{"formula": "ordered Ga0.5Al0.5As", "sg": "Cm", "case": "(010) surface plane, film thickness 8.0 Å", "xc": "HSE06@PBE", "calculated bandgap energy [eV]": 2.26}
{"formula": "B11 TiCu", "case": "(100) surface plane, film thickness 9.4 Å", "xc": "DFT-PBE", "γ_surf [J/m²]": 1.99}
{"formula": "BaSn5", "sg": "P6/mmm", "case": "Ge_Sn center (4-fold site), with 3.33% germanium", "xc": "DFT-PBEsol", "unit-cell edge length a [Å]": 5.343, "c-axis lattice parameter [Å]": 7.010, "average nearest-neighbor distance at the 4-coordinate dopant site [Å]": 2.931, "ΔV_atom/V_atom [%]": -0.810}
{"formula": "AuCuGe2", "sg": "P-3m1", "case": "(10-10) surface plane, film thickness 6.9 Å", "xc": "DFT-PBE", "remark": "doubtful", "electronic density of states near the Fermi level (within about 0.2 eV) [states/eV per atom]": 0.320}
{"formula": "Sn2SiGe5", "sg": "Ima2", "xc": "DFT-PBEsol", "remark": "doubtful: it includes the strain energy of another functional's geometry", "ΔH_mix relative to Sn3Ge5 (Amm2) and Si3Ge5 (Amm2) [meV per atom]": 28.11}
{"formula": "ordered ZnSe0.75S0.25", "sg": "Pm-3m", "xc": "DFT (LDA)", "average volume per atom [Å3/atom]": 17.3}
{"formula": "InAl2AsSb2", "sg": "I-4m2", "xc": "MACE-MPA-0 (machine-learned potential)", "average volume per atom [Å3/atom]": 29.3}
{"formula": "vacancy-ordered double perovskite Cs2SnCl6", "case": "(110) surface plane, film thickness 7.3 Å", "xc": "PET-MAD-S 1.6 (machine-learned potential)", "γ_surf [J/m²]": 0.12}
{"formula": "In5P3As2", "sg": "I-4m2", "xc": "DFT-PBEsol", "unit-cell edge length a [Å]": 4.220, "c-axis lattice parameter [Å]": 29.76, "crystallographic density Dx [g/cm³]": 5.119, "mean nearest-neighbor separation [Å]": 2.571, "shortest interatomic distance [Å]": 2.558}
{"formula": "rocksalt MgO", "case": "Bi_Mg center, substitution level 1/16", "xc": "WC", "remark": "doubtful: it includes the strain energy of another functional's geometry", "substitution energy [eV]": 8.62}
{"formula": "KGdOSe", "sg": "R3m", "xc": "SevenNet-l3i5 (machine-learned potential)", "ΔEf [eV/atom]": -2.14}
{"formula": "Heusler Co2MnSi", "xc": "DFT-PBEsol", "electronic density of states near the Fermi level (within about 0.2 eV) [states/eV per atom]": 0.302, "average band velocity magnitude at EF [10⁵ m/s]": 5.134, "spin polarization near the Fermi level [%]": 97.99, "highest spin magnetic moment among all atomic sites [μ_B]": 2.830, "measured": "ordered moment = 3.6 μB (L21, for Mn)"}
{"formula": "NaLiAsPN4", "sg": "I-4", "case": "P_Li^{0} center, pure-element reservoirs, 32-atom supercell", "xc": "DFT-PBE", "remark": "doubtful: it includes the strain energy of another functional's geometry", "defect formation energy [eV]": 5.58}
{"formula": "RuNiSi2", "sg": "P2_1", "case": "(100) surface plane, film thickness 9.1 Å", "xc": "DFT-PBEsol", "workfunction [eV]": 4.55}
{"formula": "TiMo2", "sg": "Fmmm", "case": "(010) surface plane, film thickness 4.6 Å", "xc": "DFT-PBE", "electronic density of states near the Fermi level (within about 0.2 eV) [states/eV per atom]": 1.558}
{"formula": "Cd2HgSTe2", "sg": "Imm2", "xc": "PET-MAD-S 1.6+D3(BJ) (machine-learned potential)", "lowest q = 0 optical phonon frequency ν_opt (minus sign if imaginary) [1/cm]": 10.68}
{"formula": "Ti2VC3", "sg": "Immm", "xc": "MS2", "remark": "doubtful: it includes the strain energy of another functional's geometry", "ΔEf [eV/atom]": -0.75}
{"formula": "ordered CdS0.5Se0.5", "sg": "R-3m", "case": "V_S^{0} center, supercell of 28 atoms", "xc": "DFT-PBEsol", "electronic density of states near the Fermi level (within about 0.4 eV) [states/eV per atom]": 0.128}
{"formula": "BaAlSi", "sg": "P-6m2", "case": "Sr_Ba center, substitution level 1/8", "xc": "DFT-PBEsol", "substitution energy [eV]": 0.03}
{"formula": "BaSr3F4I4", "sg": "I4mm", "xc": "DFT-PBE", "ΔEf [eV/atom]": -2.92}
{"formula": "Cr2Mo2FeCoB4", "sg": "P2/m", "xc": "DFT-PBE", "magnetization M [μB per atom]": 0.22}
{"formula": "CaF2-type NiSi2", "case": "(111) surface plane, film thickness 18.7 Å", "xc": "DFT (r2SCAN)", "γ_surf [J/m²]": 1.14}
{"formula": "Mg5ZnO6", "sg": "P-6m2", "case": "V_O^{0} center (site 2 of 4), supercell of 36 atoms", "xc": "DFT (r2SCAN)", "calculated largest Eg near the Fermi energy [eV]": 1.720, "calculated occupied-unoccupied gap [eV]": 1.151}
{"formula": "ordered SnS0.5SeTe0.5", "sg": "Pm", "case": "two-dimensional crystal, 1 ML", "xc": "r2SCAN+D3(BJ)", "mean nearest-neighbor separation [Å]": 2.681, "distance between the outermost atomic planes [Å]": 3.409, "unit-cell edge length a [Å]": 3.869, "unit cell dimension b [Å]": 6.635}